At the PBEsol on r²SCAN geometries level, a Co substitutional on Si (Co_Si) in cubic Mo3Si (Pm-3n) shows a local magnetic moment on Co of 0 μB.